Task: estimate the r2SCAN result for cubic Th<sub>3</sub>Cd<sub>2</sub>C (P4<sub>1</sub>32, no. 213).
Answer: crystal density 10.59 g cm⁻³, energy relative to the most stable decomposition products 81 meV per atom, cohesion energy 4.82 eV atom⁻¹ and total density of states (TDOS) at E<sub>F</sub> 0.71 per eV per atom

Q: What does r2SCAN+rVV10 give for orthorhombic YScSe<sub>3</sub> (Pnma, no. 62)?
A: The crystal density is 5.14 g cm⁻³, the energy relative to the most stable decomposition products is 6 meV per atom and the cohesion energy is 5.41 eV atom⁻¹.

Q: What does r2SCAN give for orthorhombic Mg<sub>2</sub>Pd<sub>5</sub>Te (Pbam, no. 55)?
A: The crystal density is 9.07 g cm⁻³, the energy relative to the most stable decomposition products is 16 meV per atom, the cohesion energy is 3.83 eV atom⁻¹ and the total density of states (TDOS) at E<sub>F</sub> is 0.44 per eV per atom.

Q: What does LDA give for trigonal InSb<sub>2</sub>Te (P-3m1, no. 164)?
A: The crystal density is 6.36 g cm⁻³, the energy relative to the most stable decomposition products is 39 meV per atom and the total density of states (TDOS) at E<sub>F</sub> is 0.13 per eV per atom.

Q: What does r2SCAN give for tetragonal Tm<sub>2</sub>Au<sub>2</sub>Sn (P4<sub>2</sub>/mnm, no. 136)?
A: The crystal density is 12.69 g cm⁻³, the energy relative to the most stable decomposition products is 37 meV per atom and the total density of states (TDOS) at E<sub>F</sub> is 0.27 per eV per atom.

Task: estimate the r2SCAN result for orthorhombic La<sub>2</sub>GaAs (Cmcm, no. 63).
Answer: crystal density 5.90 g cm⁻³, energy relative to the most stable decomposition products 19 meV per atom, cohesion energy 4.64 eV atom⁻¹ and total density of states (TDOS) at E<sub>F</sub> 0.50 per eV per atom

Q: What does r2SCAN+U give for rhombohedral Cu<sub>11</sub>Mn<sub>13</sub>O<sub>32</sub> (R32, no. 155)?
A: The crystal density is 5.56 g cm⁻³ and the energy relative to the most stable decomposition products is 16 meV per atom.

Task: estimate the optB86b-vdW result for orthorhombic AuGeTe (Pmn2<sub>1</sub>, no. 31).
Answer: crystal density 8.59 g cm⁻³, energy relative to the most stable decomposition products 33 meV per atom and total density of states (TDOS) at E<sub>F</sub> 0.34 per eV per atom

Task: estimate the r2SCAN result for monoclinic dichromium pentafluoride (C2/c, no. 15).
Answer: crystal density 3.69 g cm⁻³, energy relative to the most stable decomposition products 27 meV per atom and cohesion energy 4.54 eV atom⁻¹

Q: What does r2SCAN+rVV10 give for cubic NdNiBi (F-43m, no. 216)?
A: The crystal density is 9.66 g cm⁻³ and the energy relative to the most stable decomposition products is 64 meV per atom.

Task: estimate the r2SCAN result for wurtz-stannite Li<sub>2</sub>CdSnS<sub>4</sub>.
Answer: crystal density 3.39 g cm⁻³, energy relative to the most stable decomposition products -11 meV per atom and cohesion energy 3.43 eV atom⁻¹

Task: estimate the r2SCAN result for rhombohedral Rb<sub>2</sub>Cd<sub>17</sub> (R-3m, no. 166).
Answer: crystal density 7.40 g cm⁻³, energy relative to the most stable decomposition products 43 meV per atom, cohesion energy 1.08 eV atom⁻¹ and total density of states (TDOS) at E<sub>F</sub> 0.35 per eV per atom

Q: What does optB86b-vdW give for monoclinic dithallium triselenide (P2<sub>1</sub>/c, no. 14)?
A: The crystal density is 7.24 g cm⁻³, the energy relative to the most stable decomposition products is 82 meV per atom and the total density of states (TDOS) at E<sub>F</sub> is 0.01 per eV per atom.

Task: estimate the r2SCAN+rVV10 result for tetragonal RbCaAs (P4/nmm, no. 129).
Answer: crystal density 3.23 g cm⁻³, energy relative to the most stable decomposition products -90 meV per atom and cohesion energy 3.08 eV atom⁻¹

Q: What does r2SCAN give for tetragonal Li<sub>2</sub>ZnSiTe<sub>4</sub> (I-42m, no. 121)?
A: The crystal density is 4.44 g cm⁻³, the energy relative to the most stable decomposition products is 27 meV per atom and the cohesion energy is 2.91 eV atom⁻¹.

Q: What does r2SCAN give for NaSbTeO6 (P-31c)?
A: The crystal density is 5.06 g cm⁻³, the energy relative to the most stable decomposition products is -51 meV per atom and the cohesion energy is 4.01 eV atom⁻¹.